Q: What does DFT (LDA) give for MnOsSi4 (space group P4/mmm)?
A: The density of states within about 0.4 eV of the Fermi level is 0.389 states/eV per atom.

Task: estimate the r²SCAN-L result for W2Ru3PtNi2 (space group Fmmm).
Answer: density of states within about 0.4 eV of the Fermi level 0.792 states/eV per atom

Task: estimate the WC result for TiSi4TaC6 (space group P3m1) (+2.4% biaxial strain in the (10-10) plane) (remark: doubtful: the average over energy may be far from the value at the Fermi level itself, and can even change the other way).
Answer: density of states within about 0.4 eV of the Fermi level 0.187 states/eV per atom

Q: What does DFT-PBEsol give for Lu5ScTaO12 (space group P1) (remark: doubtful: the average over energy may be far from the value at the Fermi level itself, and can even change the other way)?
A: The density of states within about 0.4 eV of the Fermi level is 0.522 states/eV per atom.

Q: What does DFT-r2SCAN give for MgSc3Fe2 (space group P4/mmm) (remark: doubtful: two programs disagree under PBEsol)?
A: The density of states within about 0.4 eV of the Fermi level is 0.882 states/eV per atom.

Task: estimate the DFT-r2SCAN result for Mo6RuAlC4 (space group P-6m2).
Answer: density of states within about 0.4 eV of the Fermi level 0.637 states/eV per atom

Task: estimate the DFT (LDA) result for HfZr4MoN6 (space group P3m1).
Answer: density of states within about 0.4 eV of the Fermi level 0.389 states/eV per atom

Task: estimate the optB88-vdW result for Cr3WSb8 (space group P422).
Answer: density of states within about 0.4 eV of the Fermi level 0.614 states/eV per atom, spin polarisation near the Fermi level 16.05 % and largest spin moment on one atom 3.429 μB

Task: estimate the DFT-PBEsol result for Pd3O8 (space group R-3) (using the Ni3O8 cell parameters).
Answer: density of states within about 0.4 eV of the Fermi level 0.504 states/eV per atom

Task: estimate the vdW-DF result for ordered W0.75Mo0.25 (space group R-3m).
Answer: density of states within about 0.4 eV of the Fermi level 0.535 states/eV per atom

Q: What does DFT-PBEsol give for FeGa2 (space group Fm-3m) (remark: not the ground state; doubtful)?
A: The density of states within about 0.4 eV of the Fermi level is 0.971 states/eV per atom, the shear modulus (Hill average) is 43.03 GPa, the Young's modulus (Hill average) is 116.2 GPa, the highest zone-centre vibration of the computed cell is 269.1 cm⁻¹, the Poisson's ratio (Hill average) is 0.350 and the longitudinal speed of sound in a polycrystal is 5.038 km/s.

Task: estimate the DFT-HSE06 result for Ca2Y6Ga3Si (space group I4mm).
Answer: density of states within about 0.4 eV of the Fermi level 0.625 states/eV per atom

Task: estimate the DFT-HSE06 result for TaGeAs (space group P3212).
Answer: density of states within about 0.4 eV of the Fermi level 0.358 states/eV per atom, shear modulus (Hill average) 84.36 GPa, Young's modulus (Hill average) 215.4 GPa, highest zone-centre vibration of the computed cell 242.0 cm⁻¹, energy of mixing from TaGe2 and TaAs2 in the P6222 structure 5.882 meV/atom and Poisson's ratio (Hill average) 0.277

Q: What does DFT-r2SCAN give for Ta2GaB (space group Cm)?
A: The density of states within about 0.4 eV of the Fermi level is 0.299 states/eV per atom.

Task: estimate the DFT-HSE06 result for Mg2RuInGa2 (space group C2/m).
Answer: density of states within about 0.4 eV of the Fermi level 0.329 states/eV per atom, shear modulus (Hill average) 52.20 GPa, Young's modulus (Hill average) 131.3 GPa, highest zone-centre vibration of the computed cell 293.8 cm⁻¹, Poisson's ratio (Hill average) 0.258 and longitudinal speed of sound in a polycrystal 5.080 km/s

Q: What does r²SCAN+D3(BJ)+SOC give for ordered Cd0.75Hg0.25SbAs (space group R3m) ((0001)-plane biaxial strain: +4.5%, cell clamped out of plane)?
A: The density of states within about 0.4 eV of the Fermi level is 0.377 states/eV per atom and the mean in-plane stress, positive in tension is 3.717 GPa.

Task: estimate the r²SCAN+SOC result for Pt2AgB (space group Cmmm).
Answer: density of states within about 0.4 eV of the Fermi level 0.340 states/eV per atom

Task: estimate the DFT (LDA) result for TaC (tantalum carbide) (space group P-62m).
Answer: density of states within about 0.4 eV of the Fermi level 0.581 states/eV per atom

Q: What does DFT-PBEsol give for Ta5Co (space group P4/mmm)?
A: The density of states within about 0.4 eV of the Fermi level is 1.008 states/eV per atom and the highest zone-centre vibration of the computed cell is 205.1 cm⁻¹.

Task: estimate the DFT-HSE06 result for Li3InMn4Sn4 (space group I4mm).
Answer: density of states within about 0.4 eV of the Fermi level 0.284 states/eV per atom, spin polarisation near the Fermi level 28.29 % and largest spin moment on one atom 4.444 μB

Task: estimate the DFT-r2SCAN result for ordered Hf0.5Ti0.5W2 (space group F-43m).
Answer: density of states within about 0.4 eV of the Fermi level 0.427 states/eV per atom and highest zone-centre vibration of the computed cell 277.8 cm⁻¹

Task: estimate the revTPSS result for HfSbBi (space group P4/nmm).
Answer: density of states within about 0.4 eV of the Fermi level 0.344 states/eV per atom

Task: estimate the SCAN result for TiTe2 (space group Fd-3m).
Answer: density of states within about 0.4 eV of the Fermi level 0.442 states/eV per atom

Task: estimate the SCAN result for Ba4GeAs (space group P4/mmm).
Answer: density of states within about 0.4 eV of the Fermi level 0.525 states/eV per atom

Q: What does DFT-PBEsol give for Pd5Co (space group P4/mmm) (remark: not the ground state)?
A: The density of states within about 0.4 eV of the Fermi level is 1.404 states/eV per atom, the shear modulus (Hill average) is 74.20 GPa, the Young's modulus (Hill average) is 198.8 GPa, the elastic constant C11 is 341.8 GPa, the elastic constant C12 is 109.9 GPa and the elastic constant C13 is 172.3 GPa.

Task: estimate the WC result for Sc3RuRh2 (space group P-3m1).
Answer: density of states within about 0.4 eV of the Fermi level 0.377 states/eV per atom

Q: What does DFT-HSE06 give for CdMnSn (space group P4/nmm) (remark: not the ground state)?
A: The density of states within about 0.4 eV of the Fermi level is 0.405 states/eV per atom and the largest spin moment on one atom is 4.355 μB.

Task: estimate the vdW-DF result for Co2ZnPb (space group Immm).
Answer: density of states within about 0.4 eV of the Fermi level 0.833 states/eV per atom, spin polarisation near the Fermi level -2.94 % and largest spin moment on one atom 0.388 μB

Q: What does DFT-PBEsol give for ordered LaCo2Si1.5Ge0.5 (space group Amm2) (remark: doubtful: it relaxed to a cell whose proportions differ from the given one's by over 8%)?
A: The density of states within about 0.4 eV of the Fermi level is 0.799 states/eV per atom, the shear modulus (Hill average) is 76.62 GPa, the Young's modulus (Hill average) is 191.8 GPa, the highest zone-centre vibration of the computed cell is 385.4 cm⁻¹, the energy of mixing from LaCo2Ge2 and LaCo2Si2 in the I4/mmm structure is -0.698 meV/atom and the Poisson's ratio (Hill average) is 0.252.

Q: What does DFT (LDA) give for TiCrN2 (space group P4/mmm)?
A: The density of states within about 0.4 eV of the Fermi level is 0.629 states/eV per atom, the spin polarisation near the Fermi level is 32.52 %, the highest zone-centre vibration of the computed cell is 587.4 cm⁻¹ and the largest spin moment on one atom is 2.040 μB.

Q: What does DFT-HSE06 give for Ni4CuAgAl2 (space group Cmmm)?
A: The density of states within about 0.4 eV of the Fermi level is 0.257 states/eV per atom, the shear modulus (Hill average) is 63.63 GPa, the Young's modulus (Hill average) is 169.2 GPa, the highest zone-centre vibration of the computed cell is 317.0 cm⁻¹, the energy of mixing from Ni2CuAl and Ni2AgAl in the I4/mmm structure is 9.582 meV/atom and the Poisson's ratio (Hill average) is 0.329.

Q: What does DFT-r2SCAN give for Ag2GaO4 (space group I41/a)?
A: The density of states within about 0.4 eV of the Fermi level is 0.497 states/eV per atom and the highest zone-centre vibration of the computed cell is 579.8 cm⁻¹.